| compound | theory | remark | result |
|---|---|---|---|
| InAs/In0.9375Ga0.0625P on InP(001) | HSE06 + SOC | - | electron barrier from InAs into In$_{0.9375}$Ga$_{0.0625}$P 0.475 eV; hole barrier from InAs into In$_{0.9375}$Ga$_{0.0625}$P 0.571 eV; calculated bandgap of InAs 0.319 eV; calculated bandgap of In$_{0.9375}$Ga$_{0.0625}$P 1.36 eV |
| Pm-3m ZrIr3(111) on P63/mmc C(0001) | r²SCAN+rVV10 | - | work of separation W$_{sep}$ 0.746 J/m2; minimum interfacial distance 2.22 Å; ΔΦ (ZrIr$_{3}$ relative to C) 0.441 eV |
| Co$_{2}$FeSi (110)/Co$_{2}$MnSi (110) junction | r²SCAN+rVV10 | - | minimum interfacial distance 2.45 Å; ΔΦ (Co$_{2}$FeSi relative to Co$_{2}$MnSi) 0.169 eV |
| BaMg$_{2}$Bi$_{2}$ (10$\bar{1}$1)/BeTe (110) junction | r²SCAN+rVV10 | - | work of separation W$_{sep}$ 0.324 J/m2; minimum interfacial distance 2.74 Å; dipole potential step across the interface -0.314 eV |
| Bi$_{2}$O$_{3}$ (10$\bar{1}$) on top of AgCl (100) | r²SCAN+rVV10 with HSE06 band edges | - | hole barrier from Bi$_{2}$O$_{3}$ into AgCl 0.759 eV; electron barrier from AgCl into Bi$_{2}$O$_{3}$ 1.46 eV |
| Cs$_{2}$ZrCl$_{6}$ (110) on top of CuInSe$_{2}$ (110) | r²SCAN+rVV10 with HSE06 band edges | - | hole barrier from Cs$_{2}$ZrCl$_{6}$ into CuInSe$_{2}$ -3.09 eV; electron barrier from CuInSe$_{2}$ into Cs$_{2}$ZrCl$_{6}$ 1.09 eV |
| AlP (110) on top of BaMg$_{2}$As$_{2}$ (0001) | r²SCAN+rVV10 with HSE06 band edges | - | hole barrier from AlP into BaMg$_{2}$As$_{2}$ -0.556 eV; electron barrier from BaMg$_{2}$As$_{2}$ into AlP 0.136 eV |
| TiN (100)/MgRh$_{2}$O$_{4}$ (100) junction | r²SCAN+rVV10 | this method failed a lab check: work of separation | work of separation W$_{sep}$ 3.28 J/m2 |